## Mo2S2SeTe (Pm, No. 6), nanosheet, 2L
PBE+D3(BJ) results
remark: doubtful
IP: 4.34 eV

## SnSiC2 (I-42d, No. 122)
GGA-PBE results
lattice parameter a: 4.744 Å
c: 9.314 Å
mass per unit volume: 5.412 g cm⁻³
mean nearest-neighbor separation: 1.980 Å
shortest interatomic contact: 1.909 Å

## cadmium antimonide(001) slab (Pbca, No. 61), 4.3 Å slab
r2SCAN meta-GGA results
remark: doubtful: it includes the strain energy of another functional's geometry
surface formation energy: 0.37 J m⁻²

## MoW2O9 (Cmmm, No. 65)
GGA-PBE results
mass per unit volume: 5.508 g cm⁻³
mean nearest-neighbor separation: 1.912 Å
lattice parameter a: 7.444 Å
b lattice parameter: 12.87 Å
c: 3.823 Å
average distance from W to its 6 nearest neighbors: 1.914 Å

## anhydrite (calcium sulfate), (001) slab, 7.0 Å slab
GGA-PBEsol results
calculated minimum direct band gap: 6.154 eV

## SnGe2SeTe2 (Cm, No. 8), neutral Te-on-Ge antisite defect (Te(Ge)) (site 2 of 2), 24-atom simulation cell
r2SCAN meta-GGA results
mean radial displacement of the defect's first coordination shell (positive outward): 0.144 Å
largest host-atom relaxation distance: 0.811 Å

## scandium monogermanide(110) slab (Cmcm, No. 63), 11.1 Å slab
GGA-PBE results
E_vac − E_F: 2.49 eV

## LaYAl2O6 (P4/mmm)
HSE06@PBE results
calculated band gap: 4.85 eV

## PdNiSi (P-62m), (10-10) surface, 5.3 Å film
GGA-PBEsol results
calculated band gap: 0.00 eV

## rock-salt BaS (Fm-3m), (110) surface, 15.7 Å film
GLLB-SC results
calculated band gap: 4.00 eV
experiment: bulk BaS (Fm-3m): band gap 4.0 eV

## wurtzite boron phosphide (P63mc, No. 186)
r2SCAN meta-GGA results
remark: doubtful
mean electronic dielectric constant ε_∞: 8.673
directionally averaged long-wavelength refractive index: 2.945
experiment: BP (zinc-blende, F-43m): electronic permittivity 8.2; BP (zincblende, F-43m): refractive index 3.1 (300 K)

## MgZnSe2, (11-20) thin film, approximately 10 Å thick, with O on the outermost Se sites
GGA-PBE results
electron affinity χ: 3.61 eV

## Ta2VN3 (P-6, No. 174)
PET-MAD-S 1.6 (machine-learned potential) results
modulus of rigidity (Hill average): 154.8 GPa
E_VRH: 388.2 GPa
elastic modulus C11: 454.0 GPa
elastic modulus C12: 220.3 GPa
elastic modulus C13: 106.1 GPa
elastic modulus C33: 595.5 GPa

## SrCaMg2O8 (P-1, No. 2)
DFT-LDA results
remark: doubtful: it includes the strain energy of another functional's geometry
CaMgO4–SrMgO4 mixing energy (P21/c endmembers as reference): 3.385 meV/atom

## InGa4AlN6(010) slab (Cm, No. 8), 9.8 Å slab
r²SCAN+D3(BJ)-ATM results
electron affinity χ: 4.11 eV

## lanthanum monoselenide, (001) thin film, approximately 9 Å thick, with Lu on the outermost La sites
GGA-PBE results
calculated band gap: 0.00 eV

## Zr2S3Se (P3m1, No. 156), P substitutional on S (P(S)) (site 2 of 3), 1-in-12 replacement
r²SCAN+rVV10 results
remark: doubtful
electronic density of states near the Fermi level (within about 0.4 eV): 0.263 states/eV per atom

## strontium telluride, (110) thin film, approximately 9 Å thick, with Zn on the outermost Sr sites
HSE06 hybrid DFT results
electron affinity χ: 5.39 eV

## titanium dioxide (P3121, No. 152), neutral Ti-site vacancy (V(Ti)), 27-atom simulation cell
PBE0 results
remark: doubtful
calculated largest spacing between adjacent energy levels near the Fermi level: 1.756 eV
experiment: undoped TiO2 (anatase, I41/amd): band gap 3.2 eV

## HfTi7N4 (Amm2, No. 38), C substitutional on N (C(N)) (site 1 of 3), 1-in-8 replacement
GGA-PBEsol results
substitutional energy: 2.10 eV

## In2Ga2SSe3 (P3m1, No. 156), Pd substitutional on In (Pd(In)) (next to 1 Ga and 3 Se), 1-in-8 replacement
PET-OMat-S+D3(BJ) (machine-learned potential) results
substitutional energy: 1.84 eV

## Bi2In2As3Br3, neutral As-on-In antisite defect (As(In)) (next to 1 As and 5 Br) in a sheet, supercell size: 20 atoms, reference: pure elements
DFT-LDA results
remark: doubtful: it includes the strain energy of another functional's geometry
formation enthalpy: 1.31 eV

## Cd4SeS3 (P-43m)
PET-OMat-S (machine-learned potential) results
CdS–CdSe mixing energy (F-43m endmembers as reference): 4.451 meV/atom

## Mg3S2Te (P3m1, No. 156), Al substitutional on Mg (Al(Mg)) (next to 1 S and 3 Te), 1-in-12 replacement
RPBE+D3 results
remark: doubtful
total magnetization of the cell: 0.100 Bohr magnetons
largest local magnetic moment (spin contribution): 0.007 Bohr magnetons